[RPBE] a single Mo adatom on Cu(111) under 1.5% of biaxial tension (remark: not checked against measurements): hopping diffusion barrier in the easiest direction = 0.020 eV
[RPBE] isolated Cu adatom on Mo(110) with 25% Ag in the top layer (remark: not checked against measurements; the added element's arrangement is assumed): hopping diffusion barrier in the easiest direction = 0.537 eV, barrier for exchange with a surface atom = 0.448 eV